First-principles data

Boltzmann equation in r2SCAN+U predicts that Co$_2$V$_2$O$_7$ (cobalt vanadium oxide) (P$\bar{1}$) (temperature: 300) has a mean width of the phonons, as a share of their frequency, in r2SCAN+U at 300 K of 9.1 %.